First-principles data

ScAl (Pm-3m), In migration by the vacancy mechanism, on Al's site, paired with a vacancy of Al
functional: RPBE on r2SCAN geometries
remark: the same calculation in r2SCAN missed its lab check; an upper bound
activation energy of diffusion at a fixed vacancy concentration: 2.34 eV